Computed values

| formula | system | theory | remark | desorption energy of the gaseous product [eV] |
|---|---|---|---|---|
| bare hexagonal La2O3(0001) | etch step *OH + *OH → *O + H2O(g) (H2O forming from OH and a neighbouring OH; once the site has reacted with 2 HBr), 1.20 nm² cell | r2SCAN+rVV10 | not checked against measurements; includes a rearrangement after desorption; the product is barely a minimum | 0.49 |